## Y₅Ge₃/Ge(111) Schottky junction
r²SCAN with HSE06 band edges results
electron barrier: 0.524 eV
hole barrier: 0.128 eV